Simulation summary

With PBE0-D3(BJ)//ωB97X-D3(BJ), we obtain for the reactant complex of the gas-phase oxidative addition W(CO)5 + CH3CH2I → W(C2H5)I(CO)5 (singlet) (remark: not checked against measurements) an enthalpy at 298 K relative to the separated reactants of -110.6 kJ/mol. Calculations on the reaction N-H* + HfCl4 → N-HfCl3* + HCl at a full inhibitor layer of CF3COOH (bound by CF3COOH + NH2* → C2O2F3* + NH3; 3.4 per nm²) on amorphous Si3N4 with 4.3 NH2 and 4.3 NH per 100 Å² of surface (surface cell area 1.16 nm², p = 10 Pa) with transition-state theory on rev-vdW-DF2//r²SCAN+rVV10 (remark: not checked against measurements; from a constrained structure, not a true saddle; its edge-sharing tetrahedra may be unusually reactive; one patch of a glass that a learned potential made; the slab has a lower form; with estimated vibrations) yield a log10 of the net rate per site in s⁻¹, ignoring competing reactions (150 °C) of -9.0, a log10 of the net rate per site in s⁻¹, ignoring competing reactions (250 °C) of -7.7 and a log10 of the net rate per site in s⁻¹, ignoring competing reactions (350 °C) of -6.7. Calculations on C2H6 on an otherwise clean Ru(0001) surface (not dissociated, surface concentration 0.99E14 cm-2) with r²SCAN+rVV10 (remark: this method missed its lab check) yield an adsorption energy (negative if bound) of -0.38 eV. With r²SCAN+rVV10, we obtain for P42/nmc-phase Hf0.5Zr0.5O2 whose cation sites are 3.12% Ba and whose O sites are 1.56% vacant, the vacancies compensating the dopant (epitaxially strained to the (001) plane of the polar phase at +3% biaxial strain, in its own lowest-energy orientation, single Zr16Hf15BaO63 SQS) (remark: this method missed its lab check; the tetragonal cell is distorted, and is tetragonal only on average; linear only in small fields) a mean static permittivity (at fixed strain) of 33.4, a static permittivity normal to the film (at fixed strain, with its fourfold axis in the film's plane) of 38.6, a lowest principal static permittivity (at fixed strain) of 22.2, a middle principal static permittivity (at fixed strain) of 38.6 and a highest principal static permittivity (at fixed strain) of 39.3. Calculations on wurtzite AlN with Lu on 41.7% of the cation sites (stress-free, one quasi-random Al28Lu20N48 cell) with DFT (LDA) yield a longitudinal sound speed along c at open circuit of 5.88 km/s. With r²SCAN ΔSCF, we obtain for a Zn atom (neighbours O at 1.92, 1.97, 2.03 and 2.44 Å; nearest metal Zn at 2.84 Å; 3.95 Å from the defect) at an O vacancy (charge +2; the missing O was bonded to 3 In and 1 Ga; nearest metals Ga at 1.6 Å, In at 2.1 Å, In at 2.5 Å, In at 2.8 Å and In at 3.3 Å) in amorphous InGaZnO_x (In/Ga/Zn molar ratio 4/1/1) (remark: not checked against measurements; a learned potential made the glass; without the cell's charged background, about 0.2 eV higher per unit of positive charge) a core-level Zn 2p binding-energy shift (relative to its element's mean in the defect-free film) of 0.26 eV. With transition-state theory on HSE06-D3(BJ)//r²SCAN+rVV10, we obtain for MoCl5 adsorbed on amorphous MoO3 with 4.1 OH per nm² (a model of molybdenum's native oxide) (1.46 nm² cell) (remark: not checked against measurements; one patch of a glass that a learned potential made) a Arrhenius activation energy of molecular desorption (250 °C) of 0.85 eV, a log10 of the rate constant of molecular desorption in s⁻¹ (150 °C) of 7.3, a log10 of the rate constant of molecular desorption in s⁻¹ (250 °C) of 9.3, a log10 of the rate constant of molecular desorption in s⁻¹ (350 °C) of 10.6 and a log10 of the rate constant of molecular desorption in s⁻¹ (450 °C) of 11.5. With transition-state theory on optB88-vdW//r²SCAN+rVV10, we obtain for the reaction MoOCl4 → MoOCl4* (with its Mo=O added across a bond of the surface's Si, which opens) on amorphous SiO2 with 4.1 Si-CH3 per nm² (1.45 nm² cell, gas at 10 Pa) (remark: r2SCAN+rVV10 missed its lab check on sticking probabilities; an unconfirmed saddle; may include the release of crowding strain; one patch of a glass that a learned potential made; the product can fall back, so it assumes a further step that takes 1 s; the slab may have a lower form; with estimated vibrations) a log10 of the net rate per site in s⁻¹, ignoring competing reactions (150 °C) of -15.3, a log10 of the net rate per site in s⁻¹, ignoring competing reactions (250 °C) of -14.9, a log10 of the net rate per site in s⁻¹, ignoring competing reactions (350 °C) of -14.7 and a log10 of the net rate per site in s⁻¹, ignoring competing reactions (450 °C) of -14.4. Calculations on an O atom (bonded to 2 In and 1 Ga; 3.74 Å from the defect) at interstitial H (charge -1; as H on metal; nearest metals Ga at 1.6 Å, In at 2.1 Å, In at 2.7 Å, Zn at 3.3 Å and In at 3.4 Å) in amorphous InGaZnO4 with HSE06 on r²SCAN geometries (remark: such values missed their lab check; a learned potential made the glass; usually not the lowest form at this charge) yield a quadrupole coupling C_Q of ¹⁷O of 5.87 MHz. Calculations on the gas-phase reaction Si(CH3)3(OCH3) + Si(OH)(OSiH3)3 → Si(CH3)3(OSi(OSiH3)3) + CH3OH (second reactant: a molecular model of a lone silanol; surface modeled: silica) with PBE0-D3(BJ)//ωB97X-D3(BJ) (remark: not checked against measurements) yield a reaction enthalpy at 298 K of -28.2 kJ/mol. With LAK, we obtain for CaTl3 intermetallic (#221) (r2SCAN-relaxed structure) a ballistic conductance per area (across the (001) plane) of 0.719 ×10¹⁵ S/m², a ballistic conductance per area (across the (110) plane) of 0.756 ×10¹⁵ S/m² and a ballistic conductance per area (across the (111) plane) of 0.753 ×10¹⁵ S/m². With r²SCAN+rVV10, we obtain for a surface Ta atom (bonded to H and 5 N; 0.5 Å below the adsorbate-free surface's top heavy atom) beside reacted AsH3 (split into AsH2 (on Ta) and H (on Ta)) on clean, distorted cubic TaN(100) surface (θ = 0.65 nm⁻²) (remark: the thin slab distorts; the surface is metastable, as it has a lower form; other products may be lower) a bond length Ta-H of 1.78 Å, a shortest bond length Ta-N of 2.11 Å and a longest bond length Ta-N of 2.36 Å. With hybrid DFT (HSE06), we obtain for near-interface V_O in a HfO2/SiO2/Si(001) heterostructure (4.5 Å into the amorphous HfO2 from interface 2, the first interface of SiO2 with HfO2, total charge 0, reaction: the O vacancy + H2 → 2 H on its cations) (remark: one path at one site in one model; not checked against measurements) a forward barrier of 0.30 eV, a reverse barrier of 2.00 eV and a reaction energy (final less initial state) of -1.70 eV. Calculations on CaPtGa intermetallic (#62) (r²SCAN meta-GGA geometry, axes labelled c, a, b from longest to shortest) with hybrid DFT (HSE06) yield a product ρλ of resistivity and mean free path (constant mean free path, along a) of 14.1 ×10⁻¹⁶ Ω m², a product ρλ of resistivity and mean free path (constant mean free path, along b) of 10.5 ×10⁻¹⁶ Ω m², a product ρλ of resistivity and mean free path (constant mean free path, along c) of 24.2 ×10⁻¹⁶ Ω m² and a product ρλ of resistivity and mean free path (constant mean free path, from the conductivity's mean over directions) of 14.5 ×10⁻¹⁶ Ω m². Calculations on F trapped at a vacancy of Ni in Ni3Al (Pm-3m) (F next to 1 Al and 2 Ni) with DFT (r2SCAN) (remark: run without spin, though r2SCAN would give the crystal moments) yield a vibrational energy ħω of F in the fixed host (lowest of three modes) of 21 meV, a vibrational energy ħω of F in the fixed host (middle of three modes) of 23 meV and a vibrational energy ħω of F in the fixed host (highest of three modes) of 40 meV. Calculations on the defect pyrochlore phase of BiAlO3 (stress-free, space group Cc) with r²SCAN+rVV10 (remark: not checked against measurements; the defect-pyrochlore cell's phonons weren't tested) yield a shortest lattice constant of 8.488 Å, a middle lattice constant of 10.614 Å, a longest lattice constant of 11.624 Å, a volume per formula unit of 65.42 Å³ and a largest displacement from an ideal site of 1.80 Å. Calculations on the dissociation of gaseous Ni(C2H4)(CO)2⁻ into Ni(CO)2⁻ and C2H4 with ωB97M-V//ωB97X-D3(BJ) (remark: not checked against measurements; the double hybrid and the other functionals disagree) yield a dissociation energy at 0 K of 1.06 eV. With r²SCAN-D4//ωB97X-D3(BJ), we obtain for the gas-phase dissociative electron attachment e⁻ + SnMeBr2 → SnMeBr⁻ + Br (remark: not checked against measurements) a thermochemical threshold energy at 0 K of 0.87 eV. With B2GP-PLYP-D3(BJ)//ωB97X-D3(BJ), we obtain for the gas-phase dissociative ionization e⁻ + SiH2(OSiH3) → SiH(OSiH3) + H⁺ + 2 e⁻ (remark: not checked against measurements) a thermochemical threshold energy at 0 K of 16.02 eV. Calculations on attack by H2O2, with retention of its O–O bond, that ruptures the Ta–O bond of a TaO(OH)2-OTaO(OH)2 cluster representing Ta2O5 in aqueous medium (plus 3 explicit H2O, etchant conc. 1 M, route beginning with attachment of the incoming group to the metal) with ωB97M-V/SMD//B3LYP-D4 (remark: this method missed its lab check; includes the metal's uptake of water; the metal may hold too few waters; forms with a further bridge, which can be much lower, were left out) yield an electronic energy of the reactant complex relative to the separated reactants of -130.3 kJ/mol, an electronic energy of the first transition state relative to the separated reactants (Ta-O forms) of -109.7 kJ/mol, an electronic energy of the first intermediate relative to the separated reactants (with the bond whole and a new group other than water on the metal) of -128.9 kJ/mol, an electronic energy of the second transition state relative to the separated reactants (H transfer) of -123.2 kJ/mol, an electronic energy of the second intermediate relative to the separated reactants (with the bond whole and a new group other than water on the metal) of -139.5 kJ/mol and an electronic energy of the third transition state relative to the separated reactants (Ta-O forms and H transfer) of -117.9 kJ/mol. Calculations on adsorbed SiF3CH3 on the Si-terminated (011) surface of MnP-type RhSi (axis convention b < a < c) with optB88-vdW//rev-vdW-DF2 (remark: the same calculation in rev-vdW-DF2 missed its lab check on binding energies) yield a harmonic free energy of adsorption at 10 Pa (200 °C) of 0.72 eV, a harmonic free energy of adsorption at 10 Pa (300 °C) of 0.94 eV and a harmonic free energy of adsorption at 10 Pa (400 °C) of 1.16 eV. Calculations on the gas-phase dissociative ionization e⁻ + Si(tBu)Cl2 → Si(tBu)Cl + Cl⁺ + 2 e⁻ with r²SCAN-D4//ωB97X-D3(BJ) (remark: not checked against measurements) yield a thermochemical threshold energy at 0 K of 16.79 eV. Calculations on the conversion of [WO2(OH)2(H2O)2] to [WO2F(OH)(H2O)2] in water with uptake of HF and release of H2O with ωB97M-V/SMD//B3LYP-D4 with 12 explicit outer waters plus a DLPNO-CCSD(T) correction found without them (remark: not checked against measurements, and ωB97M-V/SMD's mean absolute error on binding constants is 1.8 log units) yield a log10 of the equilibrium constant at 25 °C of 2.7. With hybrid DFT (HSE06), we obtain for a Pt substitutional in diamond cubic Si (charge +1, spin 1/2, about C3v symmetry, nucleus: Si with 3 Si at 2.35 to 2.38 Å and 1 Pt at 2.36 Å, 3.93 Å from the atom with the most spin, mean of 3 alike) (remark: rough, as it's sensitive to the k-mesh; the isotropic part lacks core polarization) a principal ²⁹Si hyperfine value (smallest in size) of -0.11 MHz, a principal ²⁹Si hyperfine value (middle in size) of 1.28 MHz and a principal ²⁹Si hyperfine value (largest in size) of -12.4 MHz. Calculations on the aqueous oxidation of the Ge-Si bond of Ge(SiH3)(OH)2-SiH3 (a cluster model of SiGe) by HO2⁻ (2 further explicit waters, etchant at 1 mol/L, multistep oxidation) with ωB97M-V/SMD//B3LYP-D4 (remark: this method missed its lab check; another path, with a much lower barrier, may be taken instead; ωB97M-V's barriers for Ge and SiGe are far above those from measured etch rates) yield a gas-phase electronic part of the Gibbs energy barrier at 25 °C of 44.7 kJ/mol, a continuum solvation part of the Gibbs energy barrier at 25 °C of 1.9 kJ/mol, a zero-point part of the Gibbs energy barrier at 25 °C of -4.4 kJ/mol, a thermal enthalpy part of the Gibbs energy barrier at 25 °C of -0.4 kJ/mol and an entropic (-TΔS) part of the Gibbs energy barrier at 25 °C of 2.6 kJ/mol. With DFT (r2SCAN), we obtain for a water interstitial (H2O or 2 OH) in amorphous In-Ga-Zn oxide of atomic ratio In:Ga:Zn = 2:1:3 (charge 0, as two hydroxyls, with O bonded to Ga at 2.02 Å, In at 2.12 Å, and O bonded to Ga at 1.89 Å, Zn at 2.06 Å, In at 2.43 Å) (remark: a learned potential made the glass) a highest harmonic wavenumber of the defect's atoms, with the host held of 2992 cm-1 and a mean Bader charge of that O of -1.33 e. Calculations on a Ga atom (neighbours O at 1.89, 1.89 and 1.90 Å; H at 1.57 Å; nearest metal Zn at 2.97 Å; 1.57 Å from the defect) at an O vacancy holding two H (charge +2; as one H on metal and a hydroxyl; the missing O was bonded to 3 In and 1 Ga; nearest metals Ga at 1.8 Å, In at 2.3 Å, In at 2.5 Å, In at 2.5 Å and Ga at 3.6 Å) in amorphous InGaZnO_x (In/Ga/Zn molar ratio 2/1/2) with DFT (r2SCAN) (remark: such values missed their lab check; a learned potential made the glass) yield a quadrupole coupling C_Q of ⁷¹Ga of -15.9 MHz and a field-gradient asymmetry η of 0.57. Calculations on N_O in amorphous In-Ga-Zn-O (In:Ga:Zn = 3:1:1) (at an O site with original In–O bond lengths of 2.03, 2.06 and 2.09 Å) with hybrid DFT (HSE06) (remark: a learned potential made the glass; not checked against measurements, and a related check on crystals missed; one site in one model) yield a transition level above valence band (+1/-1) of 1.95 eV. With DFT (r2SCAN), we obtain for Be-Sn co-doped wurtzite AlN with 25% Be and 25% Sn on the cation sites (unstressed single-domain crystal, disorder represented by a single Al24Be12Sn12N48 quasirandom cell) (remark: not checked against measurements) a piezoelectric constant e33 of 1.56 C/m², a piezoelectric constant e31 of -0.50 C/m², a piezoelectric constant e15 of -0.19 C/m² and a piezoelectric constant e31,f of a clamped film of -1.00 C/m². With ωB97M-V/SMD//B3LYP-D4 with no outer waters and a literature proton hydration energy, we obtain for [Ge(OH)(H2O)3]⁺ = [Ge(OH)2(H2O)] + H2O + H⁺ (aqueous) (remark: this method missed its lab check; the method's mean absolute error on like measurements is 4.1 log units) a pKa at 25 °C of -4.8 and a standard Gibbs energy of reaction at 25 °C of -27.3 kJ/mol. With DFT (r2SCAN), we obtain for Fe replacing C in 4H-SiC (polytype 4H, C k-site, charge state +2, 2 unpaired e⁻, Fe relaxed off-site) an on-site force constant of Fe (softest direction) of 6.9 eV/Å², an on-site force constant of Fe (intermediate direction) of 20.2 eV/Å² and an on-site force constant of Fe (stiffest direction) of 20.4 eV/Å². With DD-r²SCAN, we obtain for a Si–C defect pair (Si_Al–C_N) in wurtzite AlN (charge-state-specific ground-state geometry) (remark: the pair may not be bound; not checked against measurements) a lowest principal value of the elastic dipole (positive if it expands the crystal) (charge +2, Fermi level at the valence band top) of -6.2 eV, a middle principal value of the elastic dipole (positive if it expands the crystal) (charge +2, Fermi level at the valence band top) of 0.5 eV and a highest principal value of the elastic dipole (positive if it expands the crystal) (charge +2, Fermi level at the valence band top) of 13.1 eV.